Compound; Space group; Method; Calculated energy gap [eV]
BaLa3Cr3TiO12; P2/c; HSE06; 3.5